DFT results

Al2GaP2Sb (I-4m2, #119) (-3.6% [001] uniaxial strain, lateral dimensions fixed) was studied in DFT (LDA), where its calculated smallest direct gap equals 0.830 eV.
Within DFT-PBEsol, RhCoSi4 (P4/mmm, #123) is found to have a cell volume per atom of 13.6 Å^3/atom.
NiPdO2 (I4122) was studied in DFT-HSE06 (remark: doubtful), where its calculated E_g equals 1.72 eV.
Within N12, In3HfSc2 (P4/mmm, #123) is found to have a DOS within ~0.4 eV of E_F of 0.854 states/eV per atom.
Within DD-r2SCANH+SOC, beta-HfMo2O8 (C2/c) (-1% biaxial strain in the (001) plane) is found to have a calculated E_g of 5.34 eV.
Al3MgBa (I-4m2, #119) was studied in WC, where its DOS within ~0.2 eV of E_F equals 0.367 states/eV per atom.
BiHfLaO6 (P312, #149) was studied in DD-r2SCANH+SOC, where its calculated smallest direct gap equals 4.659 eV.
Within DFT-PBEsol, Ir7PdSi4 (I-42m, #121) is found to have an E_f of -0.51 eV/atom.
GaIn2Cd3P3Se3 (Cm, #8) was studied in AM05, where its electron effective mass equals 0.06 m₀.
Within DFT (LDA), SnAu2Sb (R-3m, #166) is found to have a DOS within ~0.2 eV of E_F of 0.449 states/eV per atom and an avg. Fermi velocity v_F of 10.25 10⁵ m/s.
Ag2Au3Sr (P6/mmm, #191) was studied in DFT-HSE06, where its calculated E_g equals 0.00 eV.
Pt2Mo-type VNi2 (Immm) was studied in OFR2, where its DOS within ~0.2 eV of E_F equals 0.856 states/eV per atom and its avg. Fermi velocity v_F equals 3.474 10⁵ m/s.
Experimentally, ZrSiO4 (I41/amd) has a static permittivity of 12 (zircon, ceramic, approximate value). ZrSiO4 (I41/amd) was studied in DFT-PBEsol, where its static dielectric constant equals 12.7.
Within DFT-r2SCAN, Mg3BeTe4 (I-42m, #121) (remark: without LO-TO splitting) is found to have a top zone-centre optical mode of 411 cm^-1.
Within WC, lead monotelluride (P6_3/mmc, #194) is found to have a softest optical mode frequency at q = 0 (negative if unstable) of 23.51 cm^-1.
Within DFT-PBEsol, WYBaNaO6 (F-43m, #216) is found to have a softest optical mode frequency at q = 0 (negative if unstable) of -104.1 cm^-1.